{"compound": "PO2F", "space_group": "P212121", "method": "r2SCAN+rVV10 shifted to the HSE06 gap", "onset of direct absorption at 1 per μm [eV]": 7.89, "calculated onset above band gap [eV]": 0.19, "onset of direct absorption at 10 per μm [eV]": 9.26, "direct absorption at 589 nm [per μm]": 0.00, "efficiency of an ideal solar cell 0.5 μm thick by direct absorption [%]": 0.0}